We ran r²SCAN on tetragonal La2YAg3 (space group P4/mmm) and found that its modulus of elasticity in shear is 19.9 GPa, its elastic modulus (E) is 53.8 GPa, its Poisson coefficient is 0.35, its ρ is 7.24 g/cm3, its B is 59.5 GPa and its Ranganathan–Ostoja-Starzewski anisotropy index is 0.53.